crystal, case, theory, remark, co-adsorption energy of both molecules before reaction (negative if bound) [eV]
(101) face of α-cristobalite (SiO2) bearing 4.9 single silanols (≡Si–OH) per square nanometre, "reaction O-H* + BCl3 + NMe3 → O-BCl2* + NMe3·HCl (first ligand exchange), in-plane supercell area of 1.63 nm²", HSE06-D3(BJ)//r2SCAN+rVV10 with a CCSD(T) cluster correction, not checked against measurements, -2.29